DFT results

Nd₈BiCr₇O₂₄ (P-1) by r²SCAN+U → shear modulus 82 GPa, Young's modulus 213 GPa
Ni₂SiAs (Pbca) by r2SCAN → shear modulus 66 GPa, Young's modulus 175 GPa
Mn₂TiO₆ (P-31m) by r2SCAN → shear modulus 137 GPa, Young's modulus 348 GPa
Mg₂GaSbN₄ (Pmn2₁) by r²SCAN+rVV10 → shear modulus 74 GPa, Young's modulus 189 GPa